First-principles data

compound  system  method  remark  result
O at the coincidence interface of Cu(111) with two sheets of graphene  one solute atom per 0.66 nm², matched at 12:13 surface cells, rotated by 16.1°, graphene strained by -1.5% and -1.5%  r2SCAN+rVV10  not checked against measurements; an idealized interface, with no sites tried inside the graphene  E_seg at the most stable segregation site, relative to an interstitial site in bulk Cu (negative if bound) -1.73 eV
gaseous IrCp(CO)(NCMe)  name: (acetonitrile)(carbonyl)(cyclopentadienyl)iridium  PBE0-D3(BJ)//ωB97X-D3(BJ)  not checked against measurements  first vertical ionization energy 6.15 eV; adiabatic ionization energy 6.04 eV; adiabatic electron affinity (anion is a weakly bound complex of fragments) 0.42 eV; E(neutral) − E(anion) at the optimised anion geometry (weakly bound fragments) 2.19 eV